A (100)-oriented surface of spinel CdLu2S4 (terminated by half a plane of Cd, with 2 S beneath, from the bulk band edges) was studied in r²SCAN, where its electron affinity χ equals 4.47 eV.
Within r²SCAN, a (0001)-oriented surface of Zn2LaBaGe2 (P-3m1, #164) (terminated by half a plane of Ba, with ZnGe beneath) is found to have a tensile surface stress τ averaged over in-plane directions of 0.4 N/m.
Within r²SCAN, a (101)-oriented surface of Al2Tb3 (P4_2/mnm, #136) (Tb-terminated, with Al beneath) is found to have a surface energy γ of 1.07 J/m^2.
Within HSE06, an oxygen interstitial (O_i) in alpha-Mo3Bi2O12 (remark: further charges may be stable) is found to have a (0/+2) charge transition level above the VBM of 1.13 eV, a (0/+2) charge transition level below the CBM of 2.56 eV, a (−2/0) charge transition level above the VBM of 2.02 eV and a (−2/0) charge transition level below the CBM of 1.66 eV.